DFT results

With r²SCAN, we obtain for cubic TcFe2Co intermetallic (space group Fm-3m) an energy of formation of 0.08 eV/atom. With HSE, we obtain for triclinic magnesium platinum molybdenum oxide (Mg8PtMo15O56) (space group P1) an energy of formation of -2.03 eV/atom. With r²SCAN, we obtain for BaSrSc6Ti2Os6Sb2 (space group P4/nmm) an energy of formation of -0.73 eV/atom. With r2SCAN+rVV10, we obtain for orthorhombic magnesium cadmium beryllium sulfide (Mg2CdBeS4) (space group Pmn21) an energy of formation of -1.31 eV/atom. Calculations on tetragonal NiPd2 intermetallic (space group I4/mmm) with r²SCAN yield an energy of formation of -0.02 eV/atom. Calculations on orthorhombic silver niobium selenide (Ag2Nb3Se6) (space group Pbcn) with r²SCAN yield an energy of formation of -0.79 eV/atom. Calculations on Ca4Cu3Ga (space group Pmc21) with r²SCAN yield an energy of formation of -0.20 eV/atom. With r²SCAN, we obtain for cubic scandium hafnium nitride (Sc3HfN4) (space group Pm-3m) an energy of formation of -2.18 eV/atom. With r2SCAN+D4, we obtain for triclinic Li3Cu(C6H4O3N)4·4H2O (space group P1) an energy of formation of -0.52 eV/atom. With r²SCAN, we obtain for rhombohedral Pt2Ag3 intermetallic (space group R-3m) an energy of formation of -0.07 eV/atom. Calculations on orthorhombic barium strontium tin oxide (Ba3SrSn4O12) (space group Pmmm) with r2SCANh yield an energy of formation of -2.46 eV/atom. With r2SCAN0, we obtain for tetragonal calcium palladium oxide (Ca15PdO16) (space group P42/mmc) an energy of formation of -2.56 eV/atom. Calculations on trigonal Cr2Si9C9P4 (space group P3m1) with HSE yield an energy of formation of -0.12 eV/atom. With r²SCAN, we obtain for trigonal magnesium beryllium nitride (Mg7Be16N15) (space group P-31m) an energy of formation of -1.15 eV/atom. Calculations on rhombohedral osmium sulfide (Os3S8) (space group R-3) with r²SCAN yield an energy of formation of -0.34 eV/atom. With r²SCAN, we obtain for monoclinic zirconium carbide (Zr5C4) (space group C2/m) an energy of formation of -0.95 eV/atom. With r²SCAN, we obtain for CuTaS3 (space group P-1) an energy of formation of -0.87 eV/atom. With r²SCAN, we obtain for orthorhombic YCd2Ga intermetallic (space group Pmma) an energy of formation of -0.34 eV/atom. Calculations on tetragonal BaMgIr intermetallic (space group P4/nmm) with r²SCAN yield an energy of formation of -0.25 eV/atom. Calculations on trigonal tantalum tungsten molybdenum nitride (Ta3W12MoN24) (space group P-31m) with r²SCAN yield an energy of formation of -0.71 eV/atom. With HSE, we obtain for Nd2Bi2Ti3O12 (space group Aea2) an energy of formation of -2.81 eV/atom. With HSE, we obtain for monoclinic HfFeLaBaO6 (space group Pc) an energy of formation of -3.06 eV/atom. Calculations on hexagonal NiPt3 intermetallic (space group P63/mmc) with r²SCAN yield an energy of formation of -0.03 eV/atom. With r²SCAN, we obtain for orthorhombic tin niobium oxide (SnNb2O4) (space group Pmma) an energy of formation of -2.17 eV/atom. Calculations on tetragonal Al2ZnCu3Si5AsP12 (space group I-4) with r²SCAN yield an energy of formation of -0.33 eV/atom. With r²SCAN, we obtain for orthorhombic hafnium copper oxide (Hf3CuO) (space group Cmcm) an energy of formation of -1.21 eV/atom. Calculations on cubic potassium bismuth telluride (K3BiTe3) (space group P213) with r2SCAN+rVV10 yield an energy of formation of -0.95 eV/atom. With r²SCAN, we obtain for hexagonal tungsten ruthenium boride (WRuB4) (space group P-6m2) an energy of formation of -0.31 eV/atom. With r2SCAN+U, we obtain for FeTeO3 (space group Pnma) an energy of formation of -1.32 eV/atom. Calculations on rhombohedral NiIn6HfB8O24 (space group R-3) with r²SCAN yield an energy of formation of -2.37 eV/atom. With GGA-PBEsol, we obtain for tetragonal calcium antimonide (Ca4Sb5) (space group I4/mmm) an energy of formation of -0.62 eV/atom. With r2SCAN+rVV10, we obtain for LiCd2Al5Te10 (space group C2) an energy of formation of -0.59 eV/atom.